According to r2SCAN+rVV10, La4Te3S in R-3m has a Fermi-level DOS including spin-orbit effects of 0.55 per eV per atom.